* pyrite-type ruthenia: r2SCAN interband contribution to ε2 at 0.5 eV 57, interband contribution to ε2 at 0.75 eV 47, interband contribution to ε2 at 1 eV 32, interband contribution to ε2 at 1.25 eV 24, interband contribution to ε2 at 1.5 eV 19, interband contribution to ε2 at 2 eV 7.5
* MnPt5Ge [P4/mmm]: r2SCAN interband contribution to ε2 at 3 eV 17, interband contribution to ε2 at 5 eV 6.6
* Sr2PdPt2 [C2/c]: r2SCAN interband contribution to ε2 at 0.5 eV 33, interband contribution to ε2 at 0.75 eV 27, interband contribution to ε2 at 1 eV 21, interband contribution to ε2 at 1.25 eV 18, interband contribution to ε2 at 1.5 eV 17, interband contribution to ε2 at 2 eV 15
* SrMg4Cu [Pmma]: r2SCAN interband contribution to ε2 at 3 eV 4.6, interband contribution to ε2 at 5 eV 2.0